Calculated properties

Formula, Case, Functional, Remark, Result
amorphous phase of In-Ga-Zn-O with 2:1:1 cation stoichiometry, "Zn atom (bonded to 4 O at 1.92 to 2.12 Å), defect-free, melt-quenched sample 5", DFT-r2SCAN, such values missed their lab check; a learned potential made the glass, ⁶⁷Zn NQCC (C_Q) -17.5 MHz; asymmetry parameter η of the electric field gradient tensor 0.83
amorphous InGaZnO4 cooled from the melt at 270 K/ps, "Zn atom (bonded to 4 O; 2.89 Å from the defect) at interstitial H (charge -1; as a hydroxyl; nearest metals Ga at 2.2 Å, In at 2.6 Å, In at 2.6 Å, Zn at 2.9 Å and In at 3.4 Å)", HSE06 on r2SCAN geometries, "such values missed their lab check; a learned potential made the glass; it may ionize in a larger cell; metals trap two of the electrons, and in HSE06 such forms are almost never as stable as charge +1", ⁶⁷Zn NQCC (C_Q) -13.1 MHz